First-principles data

Crystal, Space group, System, Functional, Remark, Surface energy [J/m2]
orthorhombic Ga3AsN2, "Cmc21, no. 36", "(1 1 0) slab, 10.3 Å thin film", r2SCAN+rVV10, doubtful: it includes the strain energy of another functional's geometry, 1.12